[r2SCAN] Ga at the Al Σ3 (112)[1-10] symmetric tilt GB (fcc), one solute atom per 0.78 nm² (remark: not checked against measurements): surface segregation energy from a substitutional site in bulk Al, solute at its most stable site on either fracture surface (negative if bound) = -0.45 eV